First-principles data

- β-silicon nitride (space group P6_3/m), silver interstitial defect (Ag(i)), total spin moment of 0 μB in the -1 charge state and 1 μB in the -2 charge state: DFT-HSE06 (remark: one charge is never the lowest (negative U)) mass-weighted displacement ΔQ between the charge states (-1/-2) 4.87 amu^½ Å, largest displacement of an atom between the charge states (-1/-2) 0.59 Å
- InGaZnO4 (IGZO) (space group P2/m), pair made of a nitrogen atom occupying an oxygen lattice site and an aluminum atom occupying a zinc lattice site (N(O)–Al(Zn)), Ga and Zn ordered in rows, charge +1, spin 1/2, on the O site with 2 Ga and 2 Zn at a mean 2.03 Å, about Cs symmetry, nucleus: Ga with 4 O at 1.87 to 2.17 Å and 1 N at 1.96 Å, 1.96 Å from the atom with the most spin, mean of 2 alike: PBEsol on HSE06 geometries (remark: the isotropic part lacks core polarization) isotropic ⁶⁹Ga hyperfine coupling a -100 MHz, axial ⁶⁹Ga hyperfine coupling b (A∥ = a + 2b) -0.95 MHz
- W (tungsten) (space group Im-3m), Nb substituting for W at a ⟨100⟩ edge dislocation, slip vector ⟨100⟩ on (011), line sense along ⟨011⟩, one defect per 8.9 Å of dislocation length: DFT-PBEsol (remark: the same calculation in r2SCAN missed its lab check) binding energy to the dislocation (positive if they attract) 0.49 eV
- gaseous TaH5, name: tantalum pentahydride: B2GP-PLYP-D3(BJ)//ωB97X-D3(BJ) (remark: not checked against measurements) vertical ionization energy 11.07 eV, adiabatic ionization energy (the cation is rearranged) 8.46 eV, vertical electron affinity 1.06 eV, adiabatic electron affinity 1.27 eV, anion vertical detachment energy 1.54 eV
- atomic F adsorbed on Co/Si-terminated CoSi(100): r2SCAN+rVV10//rev-vdW-DF2 (remark: the same calculation in rev-vdW-DF2 missed its lab check; the slab's lower magnetic state isn't used) adsorption energy (negative if bound) -4.94 eV, formation energy (against HF(g) and H2(g)) -1.27 eV
- gas-phase dissociation Hf(OiPr) → Hf + OiPr: CCSD(T)//ωB97X-D3(BJ) (remark: not checked against measurements; an atom's spin-orbit lowering may be too small) bond dissociation energy at 0 K 5.44 eV
- wurtzite zinc(II) oxide (space group P6_3mc), nitrogen interstitial defect (N(i)), total spin moment of 2 μB in the +1 charge state and 1 μB in the 0 charge state: DFT-HSE06 (remark: such values missed their lab check) relaxation energy (charge +1, from the geometry of charge 0) 1.11 eV, Huang Rhys factor (charge +1, from the geometry of charge 0) 29, effective phonon energy (charge +1, along the +1/0 configuration coordinate) 34 meV, effective phonon energy (charge 0, along the +1/0 configuration coordinate) 37 meV, emission width at 0 K (hole capture at charge 0) 0.48 eV
- alpha-Al2O3 (space group R-3c), Ga migration by the vacancy mechanism, path: the lowest for long-range travel, on Al's site, paired with a vacancy of Al, charge -3: DFT-PBEsol (remark: a rival form or path lies close; not checked against measurements) migration volume (positive if pressure raises the barrier) 5.3 Å³, slope of the migration barrier with tensile biaxial strain in the (001) plane -15 meV/%, slope of the migration barrier with tensile strain under uniaxial stress along [100] (minimum over orientations) -34 meV/%, slope of the migration barrier with tensile strain under uniaxial stress along [100] (maximum over orientations) 44 meV/%